Simulation summary

According to RPBE, rhombohedral Mg2STe (R3m) has a minimum optical phonon frequency ω_min at the Γ point (imaginary modes negative) of 59.97 cm⁻¹.
At the rigid-ion Morse (force field) level, tetragonal Ba2ZrSnO6 (P4/mmm) ([110] axis strained by +2%, remaining dimensions unchanged) shows an E_strain of 5.146 meV/atom and a uniaxial normal stress (compression negative) of 5.507 GPa.
At the r2SCAN level, tetragonal Sr2IrVO6 (I4/m) ((110)-plane biaxial strain: +2%) shows a lattice parameter c of 8.007 angstrom, a crystallographic density D_x of 7.061 g/cm³, an average distance from each atom to its closest neighbor of 2.048 angstrom, a shortest Ir–X distance (X in the first shell) of 2.006 angstrom, a distance from Ir to its farthest first-shell neighbor of 2.062 angstrom and a strain along the (110) plane normal of -1.565 %.
At the r²SCAN+D3(BJ) level, hexagonal Cu3Ge (P-6m2) (remark: doubtful) shows a ⟨v_F⟩ of 8.849 10⁵ m/s.